Simulation summary

| compound | space group | theory | result |
|---|---|---|---|
| FeP₃O₁₁ | C2/c | r2SCAN+U | number of electrons in occupied 3d states per Fe atom 5.5; barycentre of the filled part of the Fe 3d band referenced to the valence band edge Ev -6.04 eV; number of electrons in occupied 3p states per P atom 1.1; barycentre of the filled part of the P 3p band referenced to the valence band edge Ev -5.77 eV; number of electrons in occupied 2p states per O atom 4.8; barycentre of the filled part of the O 2p band referenced to the valence band edge Ev -3.39 eV |
| Gd7O12 | R-3 | DFT (r2SCAN) | number of electrons in occupied 5d states per Gd atom 1.2; normalized first moment of the occupied Gd 5d projected density of states about EF -2.53 eV; number of electrons in occupied 4f states per Gd atom 7.0; normalized first moment of the occupied Gd 4f projected density of states about EF -2.41 eV; number of electrons in occupied 2p states per O atom 4.8; normalized first moment of the occupied O 2p projected density of states about EF -1.95 eV |
| PaRb₂Si₃O₉ | P6₃/m | DFT (r2SCAN) | number of electrons in occupied 4p states per Rb atom 6.0; barycentre of the filled part of the Rb 4p band referenced to the valence band edge Ev -12.97 eV; number of electrons in occupied 6d states per Pa atom 1.4; barycentre of the filled part of the Pa 6d band referenced to the valence band edge Ev -6.89 eV; number of electrons in occupied 5f states per Pa atom 1.8; barycentre of the filled part of the Pa 5f band referenced to the valence band edge Ev -2.29 eV |
| V5GaSi2 | I4/mcm | DFT (r2SCAN) | number of electrons in occupied 3p states per Si atom 3.0; normalized first moment of the occupied Si 3p projected density of states about EF -4.02 eV |
| In₃Sr₉O₂ | P3̄m1 | DFT (r2SCAN) | number of electrons in occupied 5s states per In atom 1.6; normalized first moment of the occupied In 5s projected density of states about EF -4.91 eV; number of electrons in occupied 5p states per In atom 3.6; normalized first moment of the occupied In 5p projected density of states about EF -0.80 eV; number of electrons in occupied 2p states per O atom 5.4; normalized first moment of the occupied O 2p projected density of states about EF -4.52 eV |
| CuAg₂GeS₄ | I4̄ | DFT (r2SCAN) | number of electrons in occupied 4d states per Ag atom 9.8; normalized first moment of the occupied Ag 4d projected density of states about EF -3.39 eV; number of electrons in occupied 3d states per Cu atom 9.6; normalized first moment of the occupied Cu 3d projected density of states about EF -2.07 eV; number of electrons in occupied 4s states per Ge atom 1.2; normalized first moment of the occupied Ge 4s projected density of states about EF -10.42 eV |
| ScY₃Te₄ | Cmmm | r2SCAN+rVV10 | number of electrons in occupied 4d states per Y atom 2.3; number of electrons in occupied 3d states per Sc atom 2.0; normalized first moment of the occupied Sc 3d projected density of states about EF -2.56 eV; number of electrons in occupied 5s states per Te atom 1.6; normalized first moment of the occupied Te 5s projected density of states about EF -13.01 eV; number of electrons in occupied 5p states per Te atom 4.5 |
| Bi₂La₂O₇ | Fd3̄m | DFT (r2SCAN) | number of electrons in occupied 5d states per La atom 1.1; normalized first moment of the occupied La 5d projected density of states about EF -3.95 eV; number of electrons in occupied 4f states per La atom 0.2; normalized first moment of the occupied La 4f projected density of states about EF -3.08 eV; number of electrons in occupied 6s states per Bi atom 1.5; normalized first moment of the occupied Bi 6s projected density of states about EF -9.31 eV |
| ScCuBa₂O₄ | P4/mmm | DFT (r2SCAN) | number of electrons in occupied 2p states per O atom 5.2; barycentre of the filled part of the O 2p band referenced to the valence band edge Ev -2.35 eV |
| YbTlS₂ | R3̄m | DFT (r2SCAN) | number of electrons in occupied 3p states per S atom 4.6; barycentre of the filled part of the S 3p band referenced to the valence band edge Ev -1.93 eV |
| NpPb₃Na₂Se₆ | C2/m | r2SCAN+rVV10 | number of electrons in occupied 6s states per Pb atom 1.9; barycentre of the filled part of the Pb 6s band referenced to the valence band edge Ev -7.09 eV; number of electrons in occupied 6p states per Pb atom 1.6; number of electrons in occupied 6d states per Np atom 2.3; number of electrons in occupied 5f states per Np atom 4.0; barycentre of the filled part of the Np 5f band referenced to the valence band edge Ev -0.99 eV |
| Mn₅NbSc₂B₂ | P4/mbm | DFT (r2SCAN) | number of electrons in occupied 2p states per B atom 2.8; normalized first moment of the occupied B 2p projected density of states about EF -3.46 eV |